Computed values

Formula & Space group & Method & Result \\
\hline
LiAu2PS4 & I222, No. 23 & r²SCAN+D4 & lowest optical vibration at Γ -8 cm⁻¹; highest vibration at Γ, with the longitudinal shift 548 cm⁻¹ \\
Na2ThP2 & P-3m1, No. 164 & r²SCAN+rVV10 & lowest optical vibration at Γ 122 cm⁻¹; highest vibration at Γ, with the longitudinal shift 316 cm⁻¹; mean frequency of the polar vibrations 160 cm⁻¹ \\
RbTaWO6 & Imma & r²SCAN+rVV10 & lowest optical vibration at Γ -143 cm⁻¹; highest vibration at Γ, with the longitudinal shift 973 cm⁻¹ \\
RbKLuF5 & C2/m, No. 12 & r²SCAN+rVV10 & lowest optical vibration at Γ 56 cm⁻¹; highest vibration at Γ, with the longitudinal shift 473 cm⁻¹ \\
NaAuTe & Pnma, No. 62 & r²SCAN+rVV10 & lowest optical vibration at Γ 17 cm⁻¹; highest vibration at Γ, with the longitudinal shift 203 cm⁻¹ \\
lithium tetrafluoroborate (LiBF4) & Cc, No. 9 & r²SCAN+rVV10 & lowest optical vibration at Γ 9 cm⁻¹; highest vibration at Γ, with the longitudinal shift 1159 cm⁻¹ \\
RbSbP2S6 & P2_1, No. 4 & r²SCAN+rVV10 & lowest optical vibration at Γ 42 cm⁻¹; highest vibration at Γ, with the longitudinal shift 675 cm⁻¹; mean frequency of the polar vibrations 64 cm⁻¹ \\
BeGa2Te4 & I-4 & r²SCAN+rVV10 & lowest optical vibration at Γ 68 cm⁻¹; highest vibration at Γ, with the longitudinal shift 462 cm⁻¹; polar coupling factor 1/ε∞ − 1/ε0 0.0226 \\
ZnGa2ZrN4 & R3m, No. 160 & r²SCAN+rVV10 & lowest optical vibration at Γ 80 cm⁻¹; highest vibration at Γ, with the longitudinal shift 774 cm⁻¹; mean frequency of the polar vibrations 227 cm⁻¹ \\